DFT results

Crystal	Space group	Theory	Radius of the exciton by the Wannier-Mott model [Å]	Binding energy of the exciton by the Wannier-Mott model [eV]
MgNaSb	#216	the Wannier-Mott model (on r2SCAN's masses and permittivity)	47.6	0.019